First-principles data

SiNCl in Pca21, (010) surface by r2SCAN → VBM depth below vacuum 7.72 eV